| compound | case | functional | remark | result |
|---|---|---|---|---|
| bare CoSi2(111), ending in a Si-Co-Si trilayer | Ru atom (in O3Ru; bonded to 3 O, and to Si and 2 Co of the surface) of reacted RuO4 (split into O3Ru (on Co and Si) and O (on Co and Si)), coverage 0.91 per nm² | r²SCAN ΔSCF on r²SCAN+rVV10 geometries | not checked against measurements; other products may be lower; less sure for a transition metal in a compound | Ru 3d5/2 BE shift from Ru with 4 bonded O neighbors in RuO₄ vapor (WF of the adsorbate-free surface added) -10.37 eV; ruthenium 3d5/2 chemical shift (initial-state part, relative to ruthenium bonded to 4 O in RuO₄ vapour, after adding the work function of the surface without adsorbates) -5.98 eV; final-state (FS) term of the Ru 3d5/2 CLS (ref. Ru bound to 4 O in RuO₄ gas, adsorbate-free surface WF added) -4.39 eV |
| adsorbate-free Co(0001) | Ru atom (bonded to 8 C, and to 3 Co of the surface) of intact adsorbed (benzene)(1,3-cyclohexadiene)ruthenium, adsorbed at a surface density of 1.19 × 10¹⁴ per cm² | r²SCAN ΔSCF on r²SCAN+rVV10 geometries | not checked against measurements; partly dissociated, with a bond stretched by over 18%; less sure for a transition metal in a compound | core-level Ru 3d5/2 binding-energy shift (relative to Ru bonded to 10 C in gaseous Ru(C6H6)(chd), after adding the adsorbate-free surface's work function) -0.49 eV; initial-state part of the Ru 3d5/2 shift (relative to Ru bonded to 10 C in gaseous Ru(C6H6)(chd), after adding the adsorbate-free surface's work function) 1.97 eV; final-state (screening) part of the Ru 3d5/2 shift (relative to Ru bonded to 10 C in gaseous Ru(C6H6)(chd), after adding the adsorbate-free surface's work function) -2.46 eV |
| adsorbate-free Pt(111) | Ru atom (bonded to 4 O) of intact adsorbed RuO4, adsorbed at a surface density of 0.94 × 10¹⁴ per cm² | RPBE ΔSCF on r²SCAN+rVV10 geometries | not checked against measurements; less sure for a transition metal in a compound | Ru 3d5/2 BE shift from Ru with 4 bonded O neighbors in RuO₄ vapor (WF of the adsorbate-free surface added) -6.71 eV |
| bare Si(100) in the p(2×2) buckled-dimer reconstruction | Ru atom (in O4Ru; bonded to 4 O) of reacted RuO4 (inserted into a surface Si-Si bond), adsorbed at a surface density of 0.85 × 10¹⁴ per cm² | r²SCAN ΔSCF on r²SCAN+rVV10 geometries | not checked against measurements; other products may be lower; less sure, as electrons probably drifted into a level that the hole pulls down; about the mean of a spin-split line; less sure for a transition metal in a compound | Ru 3d5/2 CLS relative to Ru coordinated to 4 O in an isolated RuO₄ molecule -9.69 eV; Ru 3d5/2 BE shift due to final-state effects, referenced to Ru with 4 bonded O neighbors in RuO₄ vapor -3.95 eV |
| amorphous Al₂O₃ surface with OH at an areal density of 7.2 nm⁻² | Ru atom (in a molecule with no bond to the surface; bonded to 10 C) of intact adsorbed (2,4-dimethylpentadienyl)(ethylcyclopentadienyl)ruthenium, adsorbed at a surface density of 0.90 × 10¹⁴ per cm² | PBEsol ΔSCF on r²SCAN+rVV10 geometries | not checked against measurements; one small patch, and a learned potential made the glass; the surface is metastable, as it has a lower form; less sure for a transition metal in a compound | core-level Ru 3d5/2 binding-energy shift (relative to Ru bonded to 10 C in gaseous Ru(EtCp)(dmpd)) -0.27 eV |